First-principles data

At the HSE06 hybrid DFT level, Rb2Ag2SnTe4 (rubidium silver tin telluride) [P2/c, no. 13] shows a theoretical band gap of 1.42 eV.
According to r2SCAN+U, Mn2CrWO6 (manganese chromium tungsten oxide) [P1, no. 1] has a theoretical density of 6.55 g/cm3.
At the r2SCAN meta-GGA level, Ca3Fe2O6 [I4/mmm] shows a largest atom-resolved magnetic moment of 3.54 μ_B, a saturation magnetic polarisation J_s of 0.00 T and an energy change from FM to the most stable non-FM ordering of -290 meV per magnetic atom.
According to r2SCAN meta-GGA, LiZrSb (lithium zirconium antimonide) [P4/nmm, no. 129] has a theoretical density of 5.02 g/cm3, a cohesive energy of the solid of 3.84 eV per atom and a DOS at E_F of 0.66 per eV per atom.
At the r2SCAN+U+rVV10 level, FeWCl6 (iron tungsten chloride) [P1, no. 1] shows a mean atomic volume of 24.3 Å^3/atom.
According to r2SCAN meta-GGA, TiV2O3 [P4/mmm] has a magnetization M of 0.00 μB/atom.
At the r2SCAN meta-GGA level, Mn2CoSn2 intermetallic [Ibam, no. 72] shows a theoretical density of 7.27 g/cm3, a cohesive energy of the solid of 3.53 eV per atom and a DOS at E_F of 0.366 per eV per atom.
At the r2SCAN+U level, K2FeF5 (potassium iron fluoride) [Pnma, no. 62] shows a magnetization M of 0.00 μB/atom.
According to r2SCAN meta-GGA, Mg3Sc2Si3O12 [Ia-3d] has a mean atomic volume of 10.4 Å^3/atom.
At the r2SCAN+rVV10 level, CuZr3S6 (copper zirconium sulfide) [P-31m, no. 162] (without spin polarization) shows a theoretical band gap of 0.00 eV.
At the DFT (PBE) level, ordered GdMg0.5Zn0.5 [P4/mmm, no. 123] shows a largest atom-resolved magnetic moment of 7.13 μ_B, a saturation magnetic polarisation J_s of 1.69 T, a magnitude of the spin polarization at the Fermi level of 3 % and an energy change from FM to the most stable non-FM ordering of 5.6 meV per magnetic atom.
According to r2SCAN meta-GGA, V5GeB2 [I4/mcm, no. 140] has a magnetization M of 0.00 μB/atom.